Calculations on a (110)-oriented ordered HgSe0.5Te0.5 surface in I-42d (9.0 Å film) with r²SCAN yield a surface energy γ of 0.1 J/m^2.
With PET-OMat-S (machine-learned potential), we obtain for a (10-10)-oriented Zr2NiZn3 surface in P63/mmc (8.8 Å film) a surface energy γ of 1.4 J/m^2.
With HSE06, we obtain for a (100)-oriented Ag4Cu surface in I4/m (9.5 Å film) (remark: doubtful: it includes the strain energy of another functional's geometry) a surface energy γ of 1.0 J/m^2.
With r²SCAN, we obtain for a (11-20)-oriented BaMoF6 surface in R-3m (11.2 Å film) a surface energy γ of 0.1 J/m^2.